First-principles data

tetragonal Ba₂Pt₃PdGe₄ [P-4m2], point defect V_{Ba}⁰, 30-atom supercell
functional: r²SCAN
average displacement of first-nearest-neighbor atoms away from the defect site: -0.058 angstrom
maximum host-atom displacement Δr_max: 0.159 angstrom

Lu3AlO6 [R-3], neutral Al-on-Lu antisite, 40-atom cell
functional: r²SCAN
average displacement of first-nearest-neighbor atoms away from the defect site: -0.178 angstrom
maximum host-atom displacement Δr_max: 0.254 angstrom